When Li<sub>2</sub>MgSnTe<sub>4</sub> [I-4, #82] is calculated with PET-OMat-S (machine-learned potential), the G<sub>Hill</sub> is 9.11 GPa, the Young's modulus (Voigt–Reuss–Hill average) is 24.06 GPa, the second-order elastic constant C<sub>11</sub> is 28.46 GPa, the second-order elastic constant C<sub>12</sub> is 17.40 GPa, the second-order elastic constant C<sub>13</sub> is 19.28 GPa and the second-order elastic constant C<sub>33</sub> is 33.85 GPa.
We ran MACE-MPA-0 (machine-learned potential) on CoCr<sub>6</sub>Nb<sub>2</sub>NiTi<sub>2</sub> [P2/m, #10] and found that its G<sub>Hill</sub> is 72.47 GPa, its Young's modulus (Voigt–Reuss–Hill average) is 192.8 GPa, its VRH Poisson's ratio is 0.330, its speed of sound (longitudinal, polycrystalline) is 6.259 km s⁻¹, its polycrystalline shear wave velocity is 3.150 km s⁻¹ and its Debye temperature derived from elastic moduli is 442.0 K.
When La2NiGaO6 [C2/m] (spins ferromagnetic) is calculated with PBEsol, the G<sub>Hill</sub> is 47.19 GPa, the Young's modulus (Voigt–Reuss–Hill average) is 129.8 GPa, the maximum site-projected spin moment is 0.741 μB, the VRH Poisson's ratio is 0.375, the speed of sound (longitudinal, polycrystalline) is 5.679 km s⁻¹ and the polycrystalline shear wave velocity is 2.541 km s⁻¹.
When NbIr2 [C2/m] is calculated with MACE-MPA-0 (machine-learned potential), the G<sub>Hill</sub> is 107.2 GPa, the Young's modulus (Voigt–Reuss–Hill average) is 285.6 GPa, the VRH Poisson's ratio is 0.333, the speed of sound (longitudinal, polycrystalline) is 5.006 km s⁻¹, the polycrystalline shear wave velocity is 2.507 km s⁻¹ and the Debye temperature derived from elastic moduli is 335.8 K.
We ran PBEsol on Sr3Ga2O6 [R-3c] and found that its G<sub>Hill</sub> is 26.72 GPa, its Young's modulus (Voigt–Reuss–Hill average) is 71.40 GPa, its second-order elastic constant C<sub>11</sub> is 142.7 GPa, its second-order elastic constant C<sub>12</sub> is 85.56 GPa and its second-order elastic constant C<sub>13</sub> is 34.14 GPa.
We ran rev-vdW-DF2 on CaBi2S4 [R-3m] and found that its G<sub>Hill</sub> is 24.09 GPa, its Young's modulus (Voigt–Reuss–Hill average) is 59.75 GPa, its second-order elastic constant C<sub>11</sub> is 93.30 GPa, its second-order elastic constant C<sub>12</sub> is 26.24 GPa and its second-order elastic constant C<sub>13</sub> is 21.79 GPa.
When V2Pd [Cmcm] is calculated with PET-OMAD-S (machine-learned potential), the G<sub>Hill</sub> is 61.94 GPa, the Young's modulus (Voigt–Reuss–Hill average) is 168.5 GPa, the highest Γ-point phonon frequency of the simulation cell is 281.2 cm-1, the energy relative to the Fmmm ordering is 16.39 meV atom⁻¹, the VRH Poisson's ratio is 0.360 and the speed of sound (longitudinal, polycrystalline) is 5.737 km s⁻¹.
When Ti4N2O5 [I4cm] is calculated with MACE-MPA-0 (machine-learned potential), the G<sub>Hill</sub> is 93.46 GPa, the Young's modulus (Voigt–Reuss–Hill average) is 241.8 GPa, the second-order elastic constant C<sub>11</sub> is 380.2 GPa, the second-order elastic constant C<sub>12</sub> is 119.7 GPa, the second-order elastic constant C<sub>13</sub> is 89.12 GPa and the second-order elastic constant C<sub>33</sub> is 402.5 GPa.
When CaCl<sub>6</sub>Sn [R-3, #148] is calculated with LDA, the G<sub>Hill</sub> is 15.37 GPa, the Young's modulus (Voigt–Reuss–Hill average) is 40.40 GPa, the second-order elastic constant C<sub>11</sub> is 56.76 GPa, the second-order elastic constant C<sub>12</sub> is 24.70 GPa and the second-order elastic constant C<sub>13</sub> is 27.25 GPa.
When Ag8Ni [I4/mmm] is calculated with EAM (force field), the G<sub>Hill</sub> is 35.11 GPa, the Young's modulus (Voigt–Reuss–Hill average) is 95.32 GPa, the second-order elastic constant C<sub>11</sub> is 168.8 GPa, the second-order elastic constant C<sub>12</sub> is 65.86 GPa, the second-order elastic constant C<sub>13</sub> is 99.32 GPa and the second-order elastic constant C<sub>33</sub> is 137.5 GPa.
We ran PET-OMAD-S (machine-learned potential) on Mg5Zn2Se3Te4 [R3m] and found that its G<sub>Hill</sub> is 14.11 GPa, its Young's modulus (Voigt–Reuss–Hill average) is 38.07 GPa, its second-order elastic constant C<sub>11</sub> is 66.04 GPa, its second-order elastic constant C<sub>12</sub> is 33.42 GPa, its second-order elastic constant C<sub>13</sub> is 26.63 GPa and its second-order elastic constant C<sub>33</sub> is 72.60 GPa.
We ran PET-OMAD-S (machine-learned potential) on Be<sub>2</sub>S<sub>2</sub>SeZn [C222, #21] and found that its G<sub>Hill</sub> is 54.21 GPa, its Young's modulus (Voigt–Reuss–Hill average) is 135.5 GPa, its VRH Poisson's ratio is 0.250, its speed of sound (longitudinal, polycrystalline) is 6.299 km s⁻¹, its polycrystalline shear wave velocity is 3.637 km s⁻¹ and its Debye temperature derived from elastic moduli is 484.3 K.
We ran SevenNet-0 (machine-learned potential) on Ag4Ba2SrCaBi4 [C2/m] and found that its G<sub>Hill</sub> is 13.21 GPa, its Young's modulus (Voigt–Reuss–Hill average) is 34.96 GPa, its VRH Poisson's ratio is 0.324, its speed of sound (longitudinal, polycrystalline) is 2.632 km s⁻¹, its polycrystalline shear wave velocity is 1.344 km s⁻¹ and its Debye temperature derived from elastic moduli is 141.8 K.
We ran PET-OMat-S+D3(BJ) (machine-learned potential) on Br<sub>2</sub>Cl<sub>2</sub>NaTl [Cm, #8] and found that its G<sub>Hill</sub> is 7.81 GPa, its Young's modulus (Voigt–Reuss–Hill average) is 20.07 GPa and its VRH Poisson's ratio is 0.285.
We ran PET-MAD-S 1.6 (machine-learned potential) on Sr4Ag3Ga [Pmm2] (on the lattice of Sr4Zn3Ga) and found that its G<sub>Hill</sub> is 15.03 GPa, its Young's modulus (Voigt–Reuss–Hill average) is 39.49 GPa, its VRH Poisson's ratio is 0.314, its speed of sound (longitudinal, polycrystalline) is 3.341 km s⁻¹, its polycrystalline shear wave velocity is 1.739 km s⁻¹ and its Debye temperature derived from elastic moduli is 184.3 K.
We ran PET-MAD-S 1.6 (machine-learned potential) on Zr6N6TeS2 [P-31m] and found that its G<sub>Hill</sub> is 73.15 GPa, its Young's modulus (Voigt–Reuss–Hill average) is 188.0 GPa, its second-order elastic constant C<sub>11</sub> is 251.9 GPa, its second-order elastic constant C<sub>12</sub> is 131.6 GPa, its second-order elastic constant C<sub>13</sub> is 82.21 GPa and its second-order elastic constant C<sub>33</sub> is 227.3 GPa.
We ran MACE-MPA-0 (machine-learned potential) on Co<sub>4</sub>Fe<sub>3</sub>Mn<sub>3</sub> [P3m1, #156] and found that its G<sub>Hill</sub> is 82.23 GPa, its Young's modulus (Voigt–Reuss–Hill average) is 208.0 GPa, its second-order elastic constant C<sub>11</sub> is 283.5 GPa, its second-order elastic constant C<sub>12</sub> is 120.1 GPa, its second-order elastic constant C<sub>13</sub> is 53.12 GPa and its second-order elastic constant C<sub>33</sub> is 307.8 GPa.
We ran MACE-MPA-0 (machine-learned potential) on CoFe<sub>13</sub>Ir<sub>2</sub> [P4/mmm, #123] and found that its G<sub>Hill</sub> is 89.06 GPa, its Young's modulus (Voigt–Reuss–Hill average) is 233.2 GPa, its second-order elastic constant C<sub>11</sub> is 276.4 GPa, its second-order elastic constant C<sub>12</sub> is 177.2 GPa, its second-order elastic constant C<sub>13</sub> is 164.6 GPa and its second-order elastic constant C<sub>33</sub> is 271.7 GPa.
We ran MACE-MPA-0 (machine-learned potential) on CdB2GeO6 [R-3] and found that its G<sub>Hill</sub> is 67.63 GPa, its Young's modulus (Voigt–Reuss–Hill average) is 174.0 GPa, its second-order elastic constant C<sub>11</sub> is 326.0 GPa, its second-order elastic constant C<sub>12</sub> is 110.3 GPa, its second-order elastic constant C<sub>13</sub> is 77.86 GPa and its second-order elastic constant C<sub>33</sub> is 146.3 GPa.
When BaIn<sub>2</sub>O<sub>4</sub> [P2<sub>1</sub>/m, #11] is calculated with SevenNet-0 (machine-learned potential), the G<sub>Hill</sub> is 36.26 GPa, the Young's modulus (Voigt–Reuss–Hill average) is 96.70 GPa, the VRH Poisson's ratio is 0.333, the speed of sound (longitudinal, polycrystalline) is 4.818 km s⁻¹, the polycrystalline shear wave velocity is 2.409 km s⁻¹ and the Debye temperature derived from elastic moduli is 317.0 K.
When CoMn<sub>3</sub>V<sub>2</sub> [R-3m, #166] is calculated with SevenNet-0 (machine-learned potential), the G<sub>Hill</sub> is 63.69 GPa, the Young's modulus (Voigt–Reuss–Hill average) is 175.6 GPa, the second-order elastic constant C<sub>11</sub> is 334.6 GPa, the second-order elastic constant C<sub>12</sub> is 195.0 GPa, the second-order elastic constant C<sub>13</sub> is 172.4 GPa and the second-order elastic constant C<sub>33</sub> is 424.8 GPa.
When Ni4Al [I4/m] is calculated with EAM (force field), the G<sub>Hill</sub> is 53.47 GPa, the Young's modulus (Voigt–Reuss–Hill average) is 141.0 GPa, the second-order elastic constant C<sub>11</sub> is 187.5 GPa, the second-order elastic constant C<sub>12</sub> is 91.30 GPa, the second-order elastic constant C<sub>13</sub> is 109.5 GPa and the second-order elastic constant C<sub>33</sub> is 169.1 GPa.
We ran PET-OMat-S (machine-learned potential) on NiRu<sub>4</sub>V<sub>5</sub> [P4/mmm, #123] and found that its G<sub>Hill</sub> is 64.55 GPa, its Young's modulus (Voigt–Reuss–Hill average) is 176.6 GPa, its second-order elastic constant C<sub>11</sub> is 267.5 GPa, its second-order elastic constant C<sub>12</sub> is 214.1 GPa, its second-order elastic constant C<sub>13</sub> is 183.5 GPa and its second-order elastic constant C<sub>33</sub> is 309.8 GPa.
We ran PET-OMat-S (machine-learned potential) on AlFe<sub>2</sub>Rh<sub>2</sub>SiTi<sub>2</sub> [P-4m2, #115] (using the Ti<sub>2</sub>Fe<sub>2</sub>Rh<sub>2</sub>GaAl cell parameters) and found that its G<sub>Hill</sub> is 87.07 GPa, its Young's modulus (Voigt–Reuss–Hill average) is 226.9 GPa, its second-order elastic constant C<sub>11</sub> is 316.1 GPa, its second-order elastic constant C<sub>12</sub> is 115.5 GPa, its second-order elastic constant C<sub>13</sub> is 144.6 GPa and its second-order elastic constant C<sub>33</sub> is 284.7 GPa.
We ran PET-OMat-S (machine-learned potential) on Cr4Mo [R-3m] and found that its G<sub>Hill</sub> is 106.9 GPa, its Young's modulus (Voigt–Reuss–Hill average) is 274.6 GPa, its second-order elastic constant C<sub>11</sub> is 347.8 GPa, its second-order elastic constant C<sub>12</sub> is 136.4 GPa, its second-order elastic constant C<sub>13</sub> is 153.7 GPa and its second-order elastic constant C<sub>33</sub> is 328.9 GPa.
We ran MACE-MPA-0 (machine-learned potential) on In<sub>3</sub>PbRu<sub>2</sub> [Pmma, #51] and found that its G<sub>Hill</sub> is 37.87 GPa, its Young's modulus (Voigt–Reuss–Hill average) is 99.21 GPa, its highest Γ-point phonon frequency of the simulation cell is 193.0 cm-1, its energy relative to the Fmmm ordering is -1.417 meV atom⁻¹, its VRH Poisson's ratio is 0.310 and its speed of sound (longitudinal, polycrystalline) is 3.839 km s⁻¹.
We ran SevenNet-l3i5 (machine-learned potential) on Ta5VIrSb [Pmm2] and found that its G<sub>Hill</sub> is 47.18 GPa, its Young's modulus (Voigt–Reuss–Hill average) is 130.8 GPa, its VRH Poisson's ratio is 0.387, its speed of sound (longitudinal, polycrystalline) is 4.121 km s⁻¹, its polycrystalline shear wave velocity is 1.772 km s⁻¹ and its Debye temperature derived from elastic moduli is 229.4 K.
We ran SevenNet-l3i5 (machine-learned potential) on Mg<sub>3</sub>Te<sub>7</sub>Zn<sub>4</sub> [Cm, #8] and found that its G<sub>Hill</sub> is 16.38 GPa, its Young's modulus (Voigt–Reuss–Hill average) is 43.18 GPa, its VRH Poisson's ratio is 0.318, its speed of sound (longitudinal, polycrystalline) is 3.657 km s⁻¹, its polycrystalline shear wave velocity is 1.889 km s⁻¹ and its Debye temperature derived from elastic moduli is 198.9 K.
When Nb6V5Ni [Immm] is calculated with SevenNet-0 (machine-learned potential), the G<sub>Hill</sub> is 33.80 GPa, the Young's modulus (Voigt–Reuss–Hill average) is 95.79 GPa, the VRH Poisson's ratio is 0.417, the speed of sound (longitudinal, polycrystalline) is 5.543 km s⁻¹, the polycrystalline shear wave velocity is 2.093 km s⁻¹ and the Debye temperature derived from elastic moduli is 282.9 K.
When HfOY<sub>3</sub> [Pm-3m, #221] is calculated with SevenNet-l3i5 (machine-learned potential), the G<sub>Hill</sub> is 26.83 GPa, the Young's modulus (Voigt–Reuss–Hill average) is 73.12 GPa, the second-order elastic constant C<sub>11</sub> is 115.5 GPa, the second-order elastic constant C<sub>12</sub> is 75.29 GPa, the second-order elastic constant C<sub>44</sub> is 32.53 GPa and the VRH Poisson's ratio is 0.363.
We ran r²SCAN on InAl3AsSb3 [Pmm2] (on the lattice of InAl3PSb3) and found that its G<sub>Hill</sub> is 31.60 GPa, its Young's modulus (Voigt–Reuss–Hill average) is 81.32 GPa, its VRH Poisson's ratio is 0.287, its speed of sound (longitudinal, polycrystalline) is 4.757 km s⁻¹ and its polycrystalline shear wave velocity is 2.600 km s⁻¹.
We ran PET-OMat-S (machine-learned potential) on Fe<sub>6</sub>IrSi [R-3m, #166] (using the Fe<sub>6</sub>IrGa cell parameters) and found that its G<sub>Hill</sub> is 61.35 GPa, its Young's modulus (Voigt–Reuss–Hill average) is 161.8 GPa, its second-order elastic constant C<sub>11</sub> is 266.8 GPa, its second-order elastic constant C<sub>12</sub> is 99.23 GPa, its second-order elastic constant C<sub>13</sub> is 80.29 GPa and its second-order elastic constant C<sub>33</sub> is 284.8 GPa.